{"compound": "Se5 Zr1", "space_group": "#63", "method": "r2SCAN+D3(BJ)", "longest distance from Zr to its first shell of neighbours [Å]": 2.769}
{"compound": "Al1 Ga2 In1 N2 Sb2", "space_group": "#6", "method": "HISS", "density of states within about 0.2 eV of the Fermi level [states/eV per atom]": 0.209}
{"compound": "Ca1 F6 Na1 Rb2", "space_group": "#225", "system": "external pressure of 12 GPa", "method": "optB88-vdW", "remark": "doubtful: a missing or small moment may come from starting with too little spin, or none", "density of states within about 0.2 eV of the Fermi level [states/eV per atom]": 1.753}
{"compound": "elpasolite Cs₂KScCl₆", "space_group": "#225", "method": "DFT-HSE06", "computed smallest direct gap [eV]": 5.724}
{"compound": "La3 O1 Y1", "space_group": "#221", "system": "external pressure of 0.5 GPa", "method": "DFT-PBEsol", "remark": "without LO-TO splitting", "highest zone-center phonon frequency [cm-1]": 298}
{"compound": "NbPt2Ge3", "space_group": "Pm", "method": "DFT (LDA)", "density of states within about 0.2 eV of the Fermi level [states/eV per atom]": 0.427}
{"compound": "Nb1 S1 Se3 Ta1", "space_group": "#156", "method": "v2-sregTM", "density of states within about 0.2 eV of the Fermi level [states/eV per atom]": 0.869}
{"compound": "Ni1 Ru3 Sc2", "space_group": "#166", "method": "PET-OMat-S (machine-learned potential)", "elastic constant C44 [GPa]": 62.48, "Poisson's ratio (Hill average)": 0.354, "longitudinal speed of sound in a polycrystal [km/s]": 5.646, "transverse speed of sound in a polycrystal [km/s]": 2.680, "elastic Debye temperature [K]": 358.5}